Computed values

At the optB88-vdW//rev-vdW-DF2 level, IrHF5 adsorbed on Ir(111) (remark: the same calculation in rev-vdW-DF2 missed its lab check; some starts fell apart, so it may be short-lived) shows a formation energy (against Ir(s), HF(g) and H2(g)) of 2.35 eV.
At the ωB97M-V//r²SCAN+rVV10 with a CCSD(T) cluster correction level, the reaction Cl* + H* → HCl(g) (recombinative desorption) with one atom from each of two neighbouring top atoms that aren't dimerised (SiH-Cl and SiH-H) on otherwise H-terminated Si(001)-(2×1) (2.36 nm² cell) (remark: r2SCAN+rVV10 missed its lab check on barriers; a lower path may exist) shows an activation barrier of 2.37 eV and a reverse barrier (from the adsorbed products) of 1.57 eV.
At the r²SCAN + T-matrix and Boltzmann transport level, a fluorine interstitial defect (Fᵢ) in cubic BAs (charge +1, no free-carrier scattering, 1e20 defects/cm³) (remark: this method missed its lab check on dopants that give free carriers; rough, as an atom is too loosely held to be harmonic; its structure depends on the supercell's size) shows a lattice thermal conductivity at 200 K of 228 W/(m K), a lattice thermal conductivity at 400 K of 144 W/(m K) and a lattice thermal conductivity at 600 K of 115 W/(m K).
According to RPBE//r²SCAN+rVV10, the reaction O-HfCl3* + iPrOH → O-HfCl2(OiPr)* + HCl (co-reactant's ligand exchange; following O-H* + HfCl4 → O-HfCl3* + HCl; the grafted Hf is bonded to one O and one OH of the surface) on α-cristobalite SiO₂(101) with 4.9 Q3 silanols (single Si-OH) per nm² (1.63 nm² cell) (remark: not checked against measurements) has an adsorption energy before reaction (negative if bound) of -0.30 eV, a reaction energy (from the separated reactants to the separated products) of 0.32 eV, a reaction energy (from the separated reactants to the separated products, at the best site found) of 0.17 eV, a reaction energy (from the separated reactants to the adsorbed products, before desorption) of 0.30 eV and a desorption energy of the gaseous product of 0.02 eV.
According to DFT-PBEsol, the solute In on the (100) surface of Cu (space group Fm-3m) (unreconstructed, with the step along [011], on the vicinal (9 -1 1) surface with terraces 11.4 Å wide, one In per 7.6 Å of step, with In attached to the step as an adatom) (remark: converged only to about 0.04 eV) has a change in the work function from the clean surface's of -0.17 eV.
According to rev-vdW-DF2, CH₃CH(CH₂)O on a C54 TiSi₂(131) surface terminated by both Si and Ti atoms (indexed with a < b < c) (remark: this method missed its lab check) has a formation energy (against CH4(g), H2O(g) and H2(g)) of 0.56 eV.
According to rev-vdW-DF2//r²SCAN+rVV10, phenylphosphonic acid adsorbed on amorphous Al2O3 with 7.2 OH per nm² (1.11 nm² cell) (remark: not checked against measurements; includes a surface proton's move; one patch of a glass that a learned potential made; the slab has a lower form) has a molecular adsorption energy (negative if bound) of -2.33 eV.
At the rev-vdW-DF2//r²SCAN+rVV10 level, the reaction SnCl2* + F* + SiCl4(g) → SnCl3* + SiFCl3(g) at a top Sn atom (originally bonded to 5 O and 1 F) on fluorinated (110)-oriented rutile SnO₂ with a surface fluorine concentration of 9.3 atoms nm⁻² (1.29 nm² cell) (remark: not checked against measurements; a state may be metastable; sensitive to the slab's thickness) shows a reaction energy of the ligand's uptake of -0.67 eV.
At the B3LYP-D4/C-PCM level, H₃PO₄-assisted aqueous Si–N bond hydrolysis at Si(OH)₂-NH in the cyclic silicon nitride cluster model Si(OH)₂NH(SiH₂NH) (3 further explicit waters, etchant at 1 mol/L, associative path) (remark: this method missed its lab check; ωB97M-V's Si-N barriers are far below those from measured etch rates) shows a Gibbs energy rise at 25 °C (between the two points that set ωB97M-V's barrier) of 5.1 kJ/mol.
At the LAK on r²SCAN geometries level, a Ga atom (bonded to 4 O at 1.81 to 1.91 Å) in low-density a-InGaZnO₄ model with ρ = 5.24 g·cm⁻³ (defect-free, quenched sample 2) (remark: such values missed their lab check; a learned potential made the glass) shows a quadrupole coupling C_Q of ⁷¹Ga of 21.1 MHz.
According to hybrid DFT (HSE06), a manganese dopant on a hafnium site (Mn_Hf) in monoclinic HfO₂ (space group P2₁/c) (charge +1, spin 2, about C1 symmetry, nucleus: Mn with 6 O at 1.84 to 2.07 Å, part of the defect and with the most spin) (remark: the ground state is unsure) has a net spin on the atom (in its Voronoi cell) of 3.041 electrons, a net s spin on the atom (in its PAW sphere) of 0.018 electrons, a net p spin on the atom (in its PAW sphere) of 0.027 electrons and a net d spin on the atom (in its PAW sphere) of 2.992 electrons.
According to r²SCAN+rVV10, an m-Hf₀.₅Zr₀.₅O₂ (1̄11) slab in vacuum (P21/c, 5 cation layers) (Hf and Zr in alternate planes, with 4 × (O added as a peroxide) on each face per 44 Å² cell) (remark: not checked against measurements) has a surface energy (mean of both faces, relative to the crystal and free O2 at 0 K) of 2.3 J/m², an energy relative to the bulk monoclinic (P21/c) phase and free O2 at 0 K of 617.9 meV per cation, an energy change from the bare film (per O added as a peroxide, taking up O2, negative if favorable) of 0.565 eV, a magnitude of the difference between its faces' vacuum levels of 0.05 eV and a change in ionisation energy from the bare film (from the bulk band edge, mean of both faces) of 1.66 eV.